DFT results

When hexagonal Zr3C2 in P63/mmc is calculated with r²SCAN, the formation energy is -0.9 eV/atom.

We ran PBE+D3(BJ) on Sn2SSe3 in P-3m1 and found that its formation energy is -0.2 eV/atom.

We ran r²SCAN on hexagonal Ta2WN3 in P-62m and found that its formation energy is -1.0 eV/atom.

When tetragonal Cs2K3CuO2Te in P-4m2 is calculated with PBEsol, the formation energy is -1.1 eV/atom.

We ran LDA on rhombohedral ScBi3O6 in R3 (remark: doubtful: it includes the strain energy of another functional's geometry) and found that its formation energy is -1.8 eV/atom.

We ran AM05 on trigonal Sn6C5Ge in P3m1 (remark: doubtful: it includes the strain energy of another functional's geometry) and found that its formation energy is 0.8 eV/atom.

When tetragonal In2BP2Sb in I4mm is calculated with PET-OMat-S (machine-learned potential), the formation energy is 0.5 eV/atom.

We ran PBEsol on calcite-type iron carbonate (magnetic ordering: ferromagnetic) and found that its formation energy is -1.2 eV/atom. Measurements on FeCO3 (R-3c) find a formation enthalpy of -741 kJ/mol (298 K).